First-principles data

| compound | case | method | remark | result |
|---|---|---|---|---|
| ferroelectric orthorhombic HfO₂ | tungsten-on-hafnium substitution (WHf), charge +1, spin 1/2, about C1 symmetry, nucleus: Hf with 7 O at 2.03 to 2.30 Å, 3.93 Å from the atom with the most spin | hybrid DFT (HSE06) | the electron may be partly the host's own | atomic spin population (Voronoi partitioning) 0.005 electrons; d-projected spin magnetization within the atom's PAW sphere 0.004 electrons |
| α-cristobalite SiO₂(101) surface with 4.9 single silanol groups per nm² | band of the Hf-N stretch of N bonded to two C and Hf (mixed with the rock of CH3 bonded to N; 2 modes per cell) at the reacting site after the step Hf-O-H* + Hf(NMe2)4 → Hf-O-Hf(NMe2)3* + HNMe2 (earlier: HfCl4 binds at O-H and loses Cl as HCl, then H2O replaces the grafted group's Cl with OH, releasing HCl (three times)), simulation cell of 1.6 nm² | r2SCAN+rVV10 | the product may have lower forms | average interatomic distance in the bonds that stretch 2.034 Å; bond-parallel Cartesian force constant k∥ between the two bonded atoms 18.0 eV/Å²; contribution of the assigned motion to the band 34 % |